reaction HCl* + O* → OH* + Cl* on Si-terminated ZrSi2(021) (axes c < a < b) by RPBE//rev-vdW-DF2 (remark: not checked against measurements) → reaction energy with each species adsorbed separately -1.38 eV
otherwise bare Ge(001)-(2×1), reaction H* + H* → H2(g) (recombinative desorption) at facing atoms of two dimer rows (Ge-H and Ge-H), lateral cell area of 2.56 nm² by RPBE//r2SCAN+rVV10 (remark: not checked against measurements) → ΔE$_{rxn}$ (separated products) 0.32 eV, reaction energy ΔE before by-product desorption, products adsorbed 0.34 eV, energy required to desorb the gaseous product -0.02 eV